Within PBEsol, the (100) surface of Ir2Co in Immm (4.0 Å film) is found to have a density of states within about 0.2 eV of the Fermi energy of 1.662 states/eV per atom, a spin polarisation in the vicinity of the Fermi level of 7.16 % and a highest spin moment of any atom of 1.708 Bohr magnetons.

AlInB2O6 in R-3 was studied in MACE-MPA-0 (machine-learned potential), where its bulk modulus equals 182 GPa.

A Cu-for-Hg substitution (CuHg) in wurtzite HgS in P6_3mc (1 out of 18) was studied in PBE, where its a-axis length equals 4.197 Å, its c lattice constant equals 6.888 Å, its average nearest-neighbor distance at the 4-coordinate dopant site equals 2.324 Å and its atomic volume change ΔΩ/Ω_0 equals -2.444 %.

BaSrBi3Sb3 in P-4m2 was studied in PBE, where its density of states within about 0.4 eV of the Fermi energy equals 0.585 states/eV per atom.

Within PBEsol, a Fe-for-Zr substitution (FeZr) in cubic perovskite BaZrO3 (1 out of 8) is found to have a net spin magnetic moment per cell of 4.002 Bohr magnetons and a highest spin moment of any atom of 3.288 Bohr magnetons.

Within vdW-DF-C09, a Si-for-Ga substitution (SiGa) (site 3 of 3) in InGa3P4 in R3m (+3% (0001) biaxial strain ({111} of the parent cubic lattice), 1 out of 12 replaced) (remark: doubtful: it includes the strain energy of another functional's geometry) is found to have a substitution energy of 1.13 eV.

Within PBE, the (10-10) surface of GaSe in P63/mmc (9.8 Å film) is found to have a surface energy γ of 0.27 J/m².

A free-standing 2D crystal of InTe in P6_3/mmc (1 monolayer) was studied in PBE+D3(BJ), where its mean NN distance equals 2.816 Å, its thickness t measured between outermost atomic centres equals 5.594 Å and its a-axis length equals 4.296 Å.

Within WC, a (010) slab of Ti3CoPd2Ge3 in Amm2 (film thickness 17.2 Å) is found to have a density of states within about 0.2 eV of the Fermi energy of 0.755 states/eV per atom.

Within HSE06, a free-standing 2D crystal of ScInSb4Se8Br2 is found to have an ionization potential (IP) of 5.83 eV.

Within HSE06@PBE, a Cd-for-Zn substitution (CdZn) (site 2 of 6) in Zn6S5Se in P3m1 (1 out of 18) is found to have a theoretical largest energy gap near the Fermi level of 2.474 eV and a theoretical HOMO-LUMO energy gap ΔE_HL of 2.474 eV.

Within PET-MAD-S 1.6+D3(BJ) (machine-learned potential), a free-standing 2D crystal of WSSe in R3m (thickness of 3 layers) is found to have a cleavage energy of 0.53 J/m².

Within PW91, TaNbC2 in R-3m is found to have a density of states within about 0.4 eV of the Fermi energy of 0.334 states/eV per atom.

Within LDA, a Se-for-As substitution (SeAs) in AlAs (1 out of 16) (remark: doubtful) is found to have a net spin magnetic moment per cell of 0.000 Bohr magnetons and a highest spin moment of any atom of 0.000 Bohr magnetons.

A (001) slab of alpha-cristobalite GeO2 (film thickness 7.3 Å) was studied in PET-MAD-S 1.6 (machine-learned potential), where its surface energy γ equals 1.66 J/m².

A neutral missing In atom (VIn) in InGa2P2As in Cm (36-atom supercell, referenced to the pure elements) was studied in LDA (remark: doubtful: it includes the strain energy of another functional's geometry), where its energy of formation equals 4.14 eV.